Calculated properties

At the DFT (PBE) level, ZrC2 (P6/mmm, no. 191) (lattice fixed to that of ZrB2) shows a calculated band-gap energy of 0.00 eV.

According to HSE06@PBE, cubic barium difluoride (Fm-3m, no. 225) (ε_[110] = +1.5%, uniaxial) has a calculated band-gap energy of 8.85 eV. Experiment gives unstrained BaF2 (Fm-3m) a band gap of 10.5 eV.

At the mBJ level, KRhO2 (R-3m, no. 166) shows a calculated band-gap energy of 2.53 eV.

According to DFT (PBEsol), rock salt lithium hydride has a calculated band-gap energy of 2.72 eV.

At the GLLB-SC level, SrZn2As2 (P-3m1, no. 164) shows a calculated band-gap energy of 0.62 eV.

At the GW (G0W0@PBE) level, zinc blende ZnS (ε_[001] = +3%, uniaxial) shows a calculated band-gap energy of 3.27 eV. In experiments on unstrained ZnS (zinc blende, F-43m), the band gap is 3.68 eV (direct, bulk).

At the DFT (PBEsol) level, Rb (Fm-3m) shows a calculated band-gap energy of 0.00 eV. Experimentally, Rb (phase not stated) has a band gap of 0 eV (a metal, no gap).

At the DFT-LDA level, BeZnS2 (P3m1, no. 156) (ε_[0001] = +2%, uniaxial) shows a calculated band-gap energy of 2.78 eV.